Calculated properties

[HSE06 ΔSCF on r2SCAN geometries] InGaZnO4 in the amorphous state, Zn atom (neighbours O at 1.92, 1.99, 2.05 and 2.06 Å; nearest metal Ga at 2.76 Å; 2.27 Å from the defect) at interstitial H (charge +1; as a hydroxyl; nearest metals Zn at 2.3 Å, Zn at 2.3 Å, Zn at 2.5 Å, In at 2.6 Å and Ga at 2.9 Å) (remark: not checked against measurements; a learned potential made the glass; without the cell's charged background, about 0.2 eV higher per unit of positive charge): Zn 2p XPS binding energy shift vs. the mean over Zn atoms in the defect-free film = 0.70 eV